Calculated properties

Compound & Method & W$_{sep}$ [J/m^2] & Shortest nearest-neighbour distance across the interface [Å] & Interface dipole Δ [eV] \\
\hline
InAs(110)/GeS(100) & r2SCAN+rVV10 & 0.322 & 3.11 & -0.0112 \\